MoN (P63/mmc), (11-20) facet, thickness t = 7.0 Å / DFT (LDA) / DOS within ~0.2 eV of EF: 0.597 states/eV per atom
Ag (R-3m), (0001) facet, thickness t = 14.0 Å / revPBE / DOS within ~0.2 eV of EF: 0.293 states/eV per atom
TiMoSi2, thin (100)-oriented layer, slab thickness of about 8 Å, surface indexed in the ordered cell / DFT-PBE / DOS within ~0.2 eV of EF: 0.741 states/eV per atom
BaFe2S3 (Cmcm), (110) surface, 20.3 Å film / DFT-r2SCAN (remark: doubtful) / DOS within ~0.2 eV of EF: 0.413 states/eV per atom
ordered Ge0.5SiSn0.5C (I-4m2), (100) facet, thickness t = 6.9 Å / r²SCAN+rVV10 / DOS within ~0.2 eV of EF: 0.221 states/eV per atom
ZnIn2 (I4/mcm), (101) surface, 10.5 Å film / DFT-PBE / DOS within ~0.2 eV of EF: 0.446 states/eV per atom
PtPdMg2 (C2/m) / DFT-r2SCAN / DOS within ~0.2 eV of EF: 0.373 states/eV per atom / mean magnitude of the group velocity on the Fermi surface: 7.755 10⁵ m/s
MnP-type PtGe / DFT (LDA) / DOS within ~0.2 eV of EF: 0.243 states/eV per atom
ordered Zr0.5Ti0.5Si (Pmn21), (100) facet, thickness t = 7.5 Å / DFT (LDA) / DOS within ~0.2 eV of EF: 0.610 states/eV per atom
orthorhombic PdSi, (010) facet, thickness t = 6.9 Å / revPBE / DOS within ~0.2 eV of EF: 0.367 states/eV per atom
Ni2Ge (P63/mmc), (11-20) surface, 4.0 Å film / revPBE / DOS within ~0.2 eV of EF: 1.177 states/eV per atom
CuScAsCl (R3m) / DFT-r2SCAN / DOS within ~0.2 eV of EF: 0.464 states/eV per atom / mean magnitude of the group velocity on the Fermi surface: 3.862 10⁵ m/s / spin polarization near EF: 39.63 % / largest local magnetic moment (spin contribution): 0.231 μB
CoNi2Si6 (Immm), (100) facet, thickness t = 7.6 Å / vdW-DF-C09 / DOS within ~0.2 eV of EF: 0.279 states/eV per atom
rock-salt ZrN (Fm-3m), (001) surface, 4.6 Å film / optB88-vdW / DOS within ~0.2 eV of EF: 0.512 states/eV per atom
Ag3Ge (P-6m2), (11-20) facet, thickness t = 4.3 Å / DFT (LDA) (remark: doubtful) / DOS within ~0.2 eV of EF: 0.318 states/eV per atom
GdScSi2 (Amm2), (010) facet, thickness t = 8.3 Å / DFT-r2SCAN / DOS within ~0.2 eV of EF: 0.618 states/eV per atom / spin polarization near EF: 13.48 % / largest local magnetic moment (spin contribution): 7.266 μB
VSnSe4 (C2/m) / PBE+D3(BJ) / DOS within ~0.2 eV of EF: 0.588 states/eV per atom / spin polarization near EF: 40.75 % / largest local magnetic moment (spin contribution): 0.940 μB
GeSiC (Imm2), (010) facet, thickness t = 3.4 Å / DFT-PBEsol (remark: doubtful) / DOS within ~0.2 eV of EF: 0.178 states/eV per atom
TiSi2-type TiGe2, (010) facet, thickness t = 6.5 Å / PBE+rVV10L / DOS within ~0.2 eV of EF: 0.516 states/eV per atom
Nb2Se3 (P21/m), (010) facet, thickness t = 6.9 Å / r²SCAN+D3(BJ)-ATM / DOS within ~0.2 eV of EF: 0.334 states/eV per atom
MnP-type IrSi, (100) facet, thickness t = 16.7 Å / DFT-PBE / DOS within ~0.2 eV of EF: 0.545 states/eV per atom
Zr2CS MAX phase, (11-20) facet, thickness t = 3.4 Å / r²SCAN+rVV10 / DOS within ~0.2 eV of EF: 0.593 states/eV per atom
Pd2Ni3 (C2/m) / DFT-PBE / DOS within ~0.2 eV of EF: 1.613 states/eV per atom / spin polarization near EF: -80.39 % / largest local magnetic moment (spin contribution): 0.784 μB
Pt2PBr (R3m) / PBE+D3(BJ) / DOS within ~0.2 eV of EF: 0.226 states/eV per atom / mean magnitude of the group velocity on the Fermi surface: 3.613 10⁵ m/s
TiNbC2 (P4/mmm) / DFT-PBE / DOS within ~0.2 eV of EF: 0.317 states/eV per atom / mean magnitude of the group velocity on the Fermi surface: 6.280 10⁵ m/s
TiS2 (P-3m1), sheet, 2 layers / vdW-DF2 (remark: doubtful: the average over energy may be far from the value at the Fermi level itself, and can even change the other way) / DOS within ~0.2 eV of EF: 0.121 states/eV per atom
MoP (P-6m2), (11-20) surface, 4.9 Å film / RPBE / DOS within ~0.2 eV of EF: 0.403 states/eV per atom
ordered MoS0.25Se0.25Te1.5 (Pm), isolated sheet, 2L / DFT-r2SCAN / DOS within ~0.2 eV of EF: 0.287 states/eV per atom
IrCo2Ni, thin (100)-oriented layer, t_film ≈ 10 Å, surface ∥ parent {100}_tet, Al replacing the outermost Co / DFT-r2SCAN / DOS within ~0.2 eV of EF: 0.925 states/eV per atom / spin polarization near EF: -49.14 % / largest local magnetic moment (spin contribution): 2.013 μB
ordered Zr0.5Ti0.5N (P4/mmm), (110) facet, thickness t = 6.6 Å / DFT-PBEsol / DOS within ~0.2 eV of EF: 0.432 states/eV per atom
TaVC2 (P4/mmm), (110) surface, 6.5 Å film / DFT-r2SCAN / DOS within ~0.2 eV of EF: 0.624 states/eV per atom
Ni2CuSn (Ama2) / BLYP / DOS within ~0.2 eV of EF: 0.565 states/eV per atom